crystal & space group & case & theory & remark & E_surf [J/m²] \\
\hline
BaSr2Fe2O6 & I4/mmm & (101) surface, 11.3 Å film & r2SCAN & not the ground state & 0.77 \\
tetragonal WPt3Cu2(110) slab & P4/mmm & 5.9 Å thick layer & PET-OMAD-S (machine-learned potential) & - & 2.42 \\
monoclinic ZnWO4(010) slab & P21/c & 7.0 Å thick layer & r²SCAN+SOC & - & 0.66 \\
monoclinic Hf5TaC6(010) slab & C2/m & 4.9 Å thick layer & PET-OMAD-S (machine-learned potential) & - & 3.76 \\
La4Sn2O & I4/mmm & (100) surface, 4.8 Å film & MACE-MPA-0 (machine-learned potential) & - & 0.66 \\
triclinic SrCl4(100) slab & P-1 & 15.3 Å thick layer & MACE-MPA-0 (machine-learned potential) & - & 0.08 \\
tetragonal K3OBr(100) slab & P4/mbm & 7.3 Å thick layer & mBEEF & doubtful: it includes the strain energy of another functional's geometry & 0.28 \\
hexagonal HfMo2N3(10-10) slab & P6322 & 13.0 Å thick layer & r²SCAN+SOC & doubtful: it includes the strain energy of another functional's geometry & 2.46 \\
Pb3CdSeTe3 & Cm & (010) surface, 11.0 Å film & HISS & doubtful: it includes the strain energy of another functional's geometry & 0.34 \\
orthorhombic YSO(110) slab & Cmce & 5.1 Å thick layer & PBEsol & - & 1.15 \\
trigonal CaScCu2Ga2(11-20) slab & P-3m1 & 8.6 Å thick layer & PBEsol & - & 1.53 \\
tetragonal Sc2RhZn(110) slab & P4/mmm & 4.6 Å thick layer & r2SCAN & - & 1.37 \\